formula & space group & system & functional & remark & result \\
\hline
K2BaSnI6 & R3 & at 4 GPa & hybrid DFT (HSE06) & - & calculated bandgap 3.46 eV \\
CaHgAs & C2/m, no. 12 & - & DFT (PBEsol) & - & softest optical mode frequency at q = 0 (negative if unstable) 47.82 cm^-1 \\
Hg4SnTe4Se & Cm, no. 8 & - & DFT (r2SCAN) & - & formation energy from the elements -0.16 eV per atom \\
Au2Ag3 & R-3m & - & EAM (force field) & - & bulk modulus K 122 GPa \\
LiSc2Ni & P4/mmm, no. 123 & - & DFT (r2SCAN) & - & N(E) within ~0.2 eV of EF 0.745 states/eV per atom; mean carrier speed at the Fermi energy 3.328 10⁵ m/s \\
Al4CO4 (aluminium tetraoxycarbide) & Cmc21, no. 36 & +4.5% shear strain between [010] and [100] & DFT (PBEsol) & doubtful & mh* (harmonic average over directions) 4.766 mₑ \\
Ba2CdAuZn4 & Pm, no. 6 & - & DFT (PBEsol) & doubtful: it relaxed to a cell whose proportions differ from the given one's by over 8% & formation energy from the elements -0.26 eV per atom \\
AgInSTe & R3m, no. 160 & - & hybrid DFT (HSE06) & - & volume 29.5 Å³/atom \\
tetradymite-type Sb2SeTe2 & R-3m & - & r2SCAN+rVV10 & - & formation energy from the elements -0.20 eV per atom \\
Mg3Sn4GeO8 & Pm, no. 6 & at 3 GPa & rev-vdW-DF2 & - & calculated bandgap 0.41 eV \\
YTaN2 & P63/mmc, no. 194 & - & hybrid DFT (HSE06) & - & calculated bandgap 0.00 eV \\
Sc2C3N6 & R-3c, no. 167 & at 2.5 GPa & hybrid DFT (HSE06) & - & calculated smallest direct gap 4.770 eV \\
Li2MgCl4 & Cmmm, no. 65 & on the lattice of Li2MgBr4 & hybrid DFT (HSE06) & - & calculated bandgap 6.60 eV \\
BaBi4O6Br2 & I4/mmm & - & r2SCAN+D3(BJ) & - & bulk modulus K 45 GPa \\
Sr2HfPtO6 & Fm-3m, no. 225 & at 10 GPa & DFT (PBEsol) & - & calculated bandgap 2.24 eV \\
CaFe2B2 & I4/mmm, no. 139 & at 2 GPa & DFT-LDA & - & magnetic moment per atom 0.26 μB/atom \\